Relaxed structures from a DFT study of an N vacancy near the interface of Al2SiO5 on GaN(0001)

They can include metastable forms and reference structures, such as a clean host or a free molecule. Learned potentials proposed many of the starting structures, and made any amorphous part.

A periodic cell (Al60Ga150H8N149O152Si30, net moment 1 μB), relaxed in HSE06:
549
Lattice="11.037 11.47 0 -11.92 11.47 0 0.5053 -0.5656 23.5528" pbc="T T T"
N -8.333 12.4 0.042
N 3.147 12.405 0.027
N 0.469 1.667 0.068
N 2.696 3.968 0.102
N -3.4 5.56 0.084
N -1.192 7.854 0.08
N -4.24 8.609 0.058
N 7.236 8.607 0.058
N -10.484 10.141 0.053
N 0.995 10.144 0.05
N -2.097 10.876 0.089
N 9.381 10.873 0.086
N 0.022 13.138 0.063
N 2.255 15.445 0.088
N -3.848 17.027 0.09
N -1.638 19.321 0.078
Ga 3.637 7.543 0.545
Ga -3.46 12.2 0.502
Ga 8.02 12.201 0.496
Ga -6.535 12.968 0.502
Ga 4.95 12.974 0.48
Ga 7.135 15.21 0.544
Ga 3.195 19.011 0.539
Ga 1.421 5.304 0.642
Ga -1.602 6.014 0.625
Ga -4.783 6.829 0.631
Ga -5.629 9.838 0.569
Ga 5.848 9.838 0.566
Ga -8.661 10.561 0.601
Ga 2.819 10.565 0.589
Ga -4.348 15.206 0.553
Ga -7.411 15.99 0.591
Ga 4.069 15.992 0.578
Ga 0.977 16.776 0.632
Ga -2.048 17.481 0.624
Ga -5.228 18.298 0.637
Ga -0.792 3.007 0.651
Ga 0.589 8.342 0.671
Ga -2.542 9.088 0.734
Ga -11.811 11.384 0.725
Ga -0.33 11.385 0.726
Ga -9.677 13.666 0.7
Ga 1.796 13.674 0.678
Ga -1.237 14.478 0.65
Ga 0.144 19.807 0.665
Ga -2.986 20.555 0.734
N -3.872 3.749 2.512
N -7.863 7.567 2.536
N 3.616 7.573 2.543
N -5.629 9.885 2.534
N 5.845 9.887 2.532
N 2.764 10.634 2.549
N -3.444 12.161 2.487
N 8.032 12.163 2.48
N -6.52 12.918 2.485
N 4.973 12.928 2.455
N -4.322 15.213 2.522
N 4.071 15.976 2.548
N -0.787 2.984 2.597
N 1.429 5.301 2.591
N -1.647 6.049 2.58
N -4.753 6.816 2.587
N 0.569 8.347 2.604
N -2.528 9.107 2.65
N -8.72 10.621 2.562
N -11.824 11.382 2.641
N -0.337 11.381 2.644
N -9.626 13.665 2.623
N 1.842 13.68 2.597
N -1.232 14.454 2.596
N -7.409 15.974 2.562
N 0.983 16.775 2.582
N -2.097 17.513 2.579
N -5.2 18.285 2.594
N 0.118 19.808 2.597
N -2.978 20.573 2.649
Ga 3.213 12.425 3.147
Ga -2.567 2.472 3.173
Ga 2.751 4.001 3.201
Ga -0.334 4.771 3.22
Ga -3.428 5.533 3.184
Ga -6.531 6.295 3.17
Ga 4.942 6.296 3.179
Ga 1.886 7.068 3.241
Ga -1.198 7.826 3.241
Ga -4.319 8.599 3.21
Ga 7.149 8.6 3.215
Ga -7.397 9.344 3.18
Ga 4.076 9.355 3.18
Ga -10.474 10.119 3.241
Ga -2.119 10.903 3.237
Ga 9.35 10.902 3.228
Ga -5.2 11.661 3.174
Ga 6.275 11.663 3.163
Ga -8.273 12.398 3.201
Ga 0.088 13.176 3.249
Ga -3.009 13.941 3.178
Ga -6.086 14.702 3.167
Ga 5.399 14.709 3.151
Ga 2.309 15.478 3.186
Ga -0.777 16.241 3.216
Ga -3.877 16.999 3.188
Ga 1.442 18.539 3.235
Ga -1.649 19.291 3.238
Ga 0.529 1.704 3.254
Ga 1.022 10.129 3.25
N -2.553 2.464 5.13
N -3.422 5.534 5.142
N -6.528 6.299 5.129
N 4.939 6.3 5.139
N -7.403 9.354 5.144
N -5.19 11.654 5.137
N 6.279 11.653 5.127
N 3.214 12.48 5.079
N -2.994 13.934 5.135
N -6.086 14.703 5.127
N 5.406 14.72 5.11
N 2.302 15.479 5.143
N -3.877 16.997 5.146
N 0.539 1.695 5.199
N 2.744 3.989 5.159
N -0.333 4.76 5.165
N 1.87 7.063 5.184
N -1.195 7.839 5.186
N -4.313 8.599 5.162
N 7.142 8.603 5.171
N 4.055 9.375 5.154
N -10.49 10.123 5.188
N 1.034 10.139 5.211
N -2.091 10.894 5.185
N 9.363 10.891 5.173
N -8.284 12.401 5.159
N 0.1 13.165 5.194
N -0.778 16.231 5.162
N 1.426 18.54 5.18
N -1.658 19.302 5.185
Ga 0.093 -0.09 5.83
Ga 2.314 2.208 5.811
Ga -0.791 2.977 5.787
Ga -3.873 3.745 5.761
Ga 4.509 4.514 5.773
Ga 1.433 5.272 5.798
Ga -1.653 6.044 5.779
Ga -4.766 6.804 5.765
Ga 6.702 6.803 5.771
Ga -7.834 7.571 5.794
Ga 3.636 7.584 5.799
Ga 0.573 8.354 5.835
Ga -2.544 9.103 5.801
Ga 8.914 9.102 5.798
Ga -5.645 9.868 5.79
Ga 5.808 9.876 5.802
Ga -8.721 10.619 5.82
Ga 2.802 10.73 5.823
Ga -3.424 12.158 5.799
Ga 8.038 12.161 5.79
Ga -6.522 12.925 5.78
Ga 4.965 12.946 5.753
Ga 1.871 13.699 5.784
Ga -1.23 14.446 5.786
Ga -4.322 15.206 5.768
Ga 4.072 15.987 5.759
Ga 0.989 16.749 5.791
Ga -2.105 17.507 5.777
Ga 0.11 19.815 5.827
Ga -0.317 11.377 5.851
N -0.79 2.966 7.737
N -3.883 3.727 7.715
N 4.5 4.507 7.727
N 1.431 5.26 7.745
N -1.65 6.031 7.722
N -4.776 6.795 7.716
N 6.693 6.795 7.722
N -7.838 7.561 7.739
N 3.625 7.559 7.745
N -5.652 9.866 7.743
N -3.4 12.145 7.749
N 8.039 12.146 7.74
N -6.531 12.925 7.728
N 4.94 12.928 7.7
N -1.218 14.431 7.737
N -4.318 15.197 7.722
N 4.059 15.979 7.713
N 0.994 16.735 7.738
N -2.093 17.501 7.72
N 0.08 -0.104 7.794
N 2.305 2.194 7.781
N 0.567 8.337 7.783
N -2.544 9.089 7.755
N 8.9 9.091 7.752
N 5.738 9.866 7.763
N -8.733 10.61 7.784
N -0.281 11.328 7.82
N 1.862 13.661 7.754
N 0.115 19.823 7.78
Ga -3.432 5.527 8.303
Ga -5.192 11.66 8.344
Ga 6.254 11.656 8.338
Ga 3.177 12.302 8.273
Ga 5.37 14.712 8.35
Ga -3.874 17 8.306
Ga 0.519 1.688 8.39
Ga -2.553 2.464 8.368
Ga 2.75 3.994 8.391
Ga -0.333 4.748 8.355
Ga -6.537 6.277 8.392
Ga 4.937 6.277 8.402
Ga 1.876 7.039 8.399
Ga -1.206 7.816 8.368
Ga -4.323 8.578 8.359
Ga 7.114 8.582 8.363
Ga -7.409 9.324 8.424
Ga -2.095 10.854 8.431
Ga 9.338 10.862 8.421
Ga -8.276 12.385 8.408
Ga 0.09 13.145 8.388
Ga -2.98 13.938 8.374
Ga -6.098 14.713 8.361
Ga 2.315 15.461 8.38
Ga -0.768 16.22 8.351
Ga 1.442 18.521 8.383
Ga -1.661 19.291 8.359
Ga 3.958 9.315 8.491
Ga -10.493 10.132 8.469
Ga 1.088 10.072 8.55
N -3.413 5.533 10.228
N -3.85 17.009 10.231
N -2.537 2.48 10.328
N -0.318 4.74 10.306
N 1.888 7.036 10.333
N -1.175 7.796 10.307
N -4.34 8.559 10.298
N 7.133 8.56 10.3
N -5.21 11.69 10.267
N 6.262 11.684 10.26
N 3.185 12.333 10.293
N -2.97 13.955 10.335
N -6.106 14.727 10.308
N 5.362 14.721 10.295
N 2.296 15.452 10.348
N -0.754 16.216 10.301
N 1.45 18.511 10.315
N -1.618 19.275 10.296
N 0.499 1.682 10.354
N 2.737 3.991 10.359
N 4.933 6.246 10.36
N -7.411 9.29 10.377
N 4.07 9.276 10.431
N -2.172 10.85 10.407
N 9.302 10.851 10.4
N -8.282 12.376 10.377
N 0.057 13.147 10.35
N 4.493 17.716 10.351
N -10.504 10.162 10.483
N 0.956 10.149 10.57
Ga -3.891 3.779 10.845
Ga -1.657 6.022 10.848
Ga 1.852 13.638 10.845
Ga -2.091 17.5 10.844
Ga 2.284 2.191 10.883
Ga -4.765 6.766 10.881
Ga 6.714 6.768 10.885
Ga -5.636 9.876 10.895
Ga 5.844 9.877 10.906
Ga -6.518 12.929 10.937
Ga 4.938 12.917 10.897
Ga -4.322 15.256 10.852
Ga 0.99 16.754 10.949
Ga 0.137 19.782 10.937
Ga -0.786 2.992 10.972
Ga 4.495 4.492 11.041
Ga 1.425 5.28 10.962
Ga 0.572 8.294 10.977
Ga -2.573 9.009 11
Ga 8.903 9.01 10.993
Ga 11.038 11.398 11.042
Ga -3.483 12.18 10.96
Ga 7.987 12.176 10.955
Ga -1.215 14.467 10.97
Ga 4.051 15.962 11.032
Ga -7.845 7.511 11.101
Ga 3.631 7.494 11.129
Ga -8.667 10.583 11.108
Ga 2.803 10.576 11.128
Ga -0.445 11.399 11.064
H -2.463 8.648 12.486
H -2.909 20.121 12.48
O -5.472 10.335 12.606
O 6.021 10.35 12.611
O 2.228 2.083 12.743
O -3.92 3.819 12.694
O -1.694 5.655 12.692
O -4.632 6.401 12.668
O 1.803 13.524 12.715
O -4.351 15.295 12.7
O -2.128 17.133 12.689
O -5.075 17.87 12.671
O 0.514 19.647 12.747
O 0.972 8.141 12.785
O -3.583 12.555 12.829
O 7.895 12.552 12.823
O -6.47 13.289 12.796
O 4.994 13.278 12.766
O -0.399 0.371 12.895
O -0.383 3.146 12.878
O 4.15 4.153 12.914
O 1.174 5.435 12.862
O 3.557 7.045 12.902
O -8.188 10.447 12.878
O 3.309 10.48 12.893
O -0.847 11.855 12.906
O -0.802 14.627 12.874
O 3.71 15.625 12.905
O 0.74 16.919 12.851
O 3.118 18.537 12.878
Al -4.815 13.732 13.415
Al 6.65 13.72 13.399
Al 0.61 1.77 13.511
Al -0.351 4.818 13.487
Al -3.292 5.418 13.496
Al 0.181 13.243 13.503
Al -0.782 16.299 13.481
Al -3.726 16.895 13.497
Al -8.061 13.709 13.601
Al 3.418 13.702 13.59
Al 2.13 6.647 13.789
Al 1.71 18.115 13.78
Al -2.424 11.663 13.885
Al 9.056 11.658 13.876
O -3.337 10.096 14.005
O 8.146 10.091 14.006
Si -5.023 10.074 14.091
Si 6.461 10.073 14.095
Si 0.556 8.807 14.201
Si 0.112 20.279 14.177
Al -5.118 7.04 14.269
Al 6.355 7.036 14.272
Si 4.267 4.765 14.441
O -10.144 10.19 14.444
O 1.347 10.186 14.447
Si -8.613 10.796 14.374
Si 2.871 10.808 14.388
Si 3.837 16.23 14.433
O -0.983 8.888 14.467
O -1.423 20.334 14.472
O -3.346 7.034 14.605
O -5.525 8.644 14.616
O 5.951 8.642 14.61
O -8.47 12.364 14.643
O -3.792 18.501 14.607
O 3.006 12.378 14.664
O 5.55 5.599 14.831
Al -2.642 8.634 14.838
Al 8.836 8.628 14.841
O 5.118 17.068 14.822
O -2.724 4.478 14.874
O -3.155 15.951 14.87
O 2.942 5.505 15.103
O 1.149 7.528 15.1
O -4.806 13.872 15.088
O 6.652 13.867 15.072
O -7.832 14.721 15.132
O 3.655 14.718 15.121
O 2.512 16.974 15.091
O 0.719 18.999 15.068
O 0.778 1.713 15.183
O -5.439 11.179 15.159
O 6.044 11.174 15.167
O 0.349 13.182 15.176
O -0.289 5.242 15.262
O -0.724 16.719 15.258
O -2.203 12.232 15.462
O 9.271 12.232 15.452
O -7.922 10.284 15.832
O 3.56 10.29 15.843
Si -1.714 4.756 16.024
Si -2.15 16.231 16.024
Al 0.097 6.75 16.448
O -2.859 9.233 16.41
O 8.616 9.233 16.409
Al -0.334 18.227 16.426
Al 1.084 0.838 16.574
Al -6.303 11.096 16.643
Al 0.639 12.31 16.574
Si -5.24 13.908 16.583
Si 6.238 13.905 16.573
Al 5.178 11.093 16.651
Al -8.277 13.872 16.743
Al 3.206 13.861 16.728
O -1.375 3.37 16.848
O -6.603 12.988 16.838
O 4.877 12.983 16.839
O -10.695 10.592 16.881
O 0.78 10.592 16.882
O -1.814 14.846 16.85
O 1.768 3.507 16.961
Al 2.775 5.039 16.965
O -1.776 6.112 16.954
Al -2.427 12.829 17.011
Al 9.055 12.827 17.003
O 1.321 14.983 16.956
Al 2.335 16.506 16.955
O -2.218 17.584 16.952
O -5.322 15.356 17.232
O 6.158 15.353 17.221
O -9.214 12.456 17.302
O 2.26 12.458 17.308
O 1.465 6.178 17.43
O -0.309 8.159 17.401
Al -8.812 10.641 17.382
Al 2.665 10.644 17.392
O 1.03 17.653 17.413
O -0.744 19.63 17.384
O -4.137 13.087 17.539
O 7.345 13.087 17.529
Al 0.23 3.244 17.687
O 4.003 3.883 17.748
O 3.892 6.609 17.703
Al -0.211 14.718 17.692
O 3.563 15.348 17.733
O 3.455 18.077 17.694
O -4.763 6.771 17.75
O 6.711 6.772 17.755
Si -3.325 9.7 17.825
Si 8.153 9.698 17.826
O -4.934 10.135 17.766
O 6.542 10.132 17.77
O -0.169 1.391 17.872
O -0.612 12.865 17.873
Si 0.404 9.431 17.97
Si -0.034 20.899 17.964
Al -3.041 6.734 18.229
O -9.443 9.055 18.184
O 2.033 9.057 18.19
O -7.257 10.799 18.203
O 4.221 10.801 18.211
O -2.542 11.188 18.224
O 8.936 11.187 18.223
Al -3.484 18.201 18.227
Al 1.977 18.792 18.446
Si -6.157 6.892 18.528
Si 5.318 6.892 18.535
Al 2.414 7.323 18.456
Al -6.368 15.549 18.603
Al 5.111 15.548 18.591
O -3.024 8.444 18.811
O 8.457 8.441 18.81
O -0.159 4.103 19.142
Al -6.031 10.054 19.213
Al 5.447 10.054 19.216
O -0.222 10.206 19.203
Al -1.164 11.625 19.248
Al 10.317 11.621 19.245
O -0.602 15.571 19.151
O -0.664 21.67 19.199
O -2.634 5.314 19.273
O -6.505 8.3 19.273
O 4.97 8.3 19.281
O -3.079 16.783 19.272
Al -4.382 13.205 19.4
Al 7.102 13.205 19.393
O -2.31 2.548 19.458
O -2.755 14.018 19.463
O 5.369 5.58 19.561
O 5.759 14.291 19.642
O 4.928 17.049 19.553
Si -1.703 4.091 19.657
O -5.727 14.288 19.652
Si -2.149 15.561 19.66
O -4.818 11.553 19.98
O 6.665 11.554 19.978
O 2.07 6.965 20.061
O 1.629 18.435 20.051
O -0.787 0.904 20.897
O -1.231 12.377 20.899
O -6.127 10.02 21.076
O 5.355 10.02 21.076
O 1.42 2.574 21.329
O -1.336 3.818 21.285
O 2.324 4.731 21.331
O -2.084 7.306 21.322
O 8.038 9.839 21.349
O -10.177 11.099 21.317
O 1.301 11.101 21.314
O 7.227 13.462 21.343
O 0.98 14.044 21.323
O -1.784 15.289 21.289
O 1.879 16.204 21.318
O -2.528 18.772 21.319
O -5.127 7.496 21.359
O 6.35 7.492 21.361
O -8.555 9.041 21.38
O 2.927 9.047 21.378
O -3.444 9.845 21.355
O -4.256 13.458 21.351
O -7.312 14.095 21.429
O 4.171 14.108 21.416
Al -2.036 2.149 21.527
Al -5.817 5.878 21.514
Al 5.659 5.875 21.522
O 0.3 6.036 21.494
Si 2.408 6.361 21.509
O 4.045 6.683 21.518
Al -6.872 8.438 21.542
Al 4.607 8.437 21.539
O 0.233 8.653 21.468
Si -4.724 10.795 21.482
Si 6.76 10.793 21.478
Al -2.482 13.62 21.533
Si -5.681 14.41 21.523
Si 5.803 14.418 21.511
O -5.232 15.953 21.513
O 6.256 15.96 21.502
O -0.143 17.508 21.489
Si 1.967 17.834 21.5
O 3.604 18.153 21.511
O -0.211 20.124 21.471
Al 0.468 4.238 21.602
Al 0.024 15.709 21.594
Al -3.55 8.132 21.713
Al 7.928 8.128 21.713
Al 0.833 0.995 21.765
Al 3.05 3.213 21.811
Si -9.96 9.595 21.832
Si 1.519 9.597 21.829
Al 0.389 12.467 21.761
Al 2.611 14.689 21.797
Si -0.6 7.323 21.878
Si -1.044 18.791 21.876
H -2.931 5.012 22.618
H -1.585 10.23 22.625
H 9.892 10.225 22.622
H -7.88 11.837 22.576
H 3.598 11.838 22.562
H -3.383 16.476 22.624
N 6.741 11.13 23.247
N -4.742 11.13 23.256
N -2.008 1.937 23.427
N 2.315 6.53 23.386
N -2.454 13.407 23.432
N -5.605 14.164 23.427
N 5.878 14.171 23.413
N 1.873 18.001 23.377
N 0.214 4.177 23.533
N -6.003 5.723 23.536
N 5.472 5.721 23.545
N -6.848 8.746 23.505
N 4.631 8.745 23.502
N -0.231 15.647 23.527
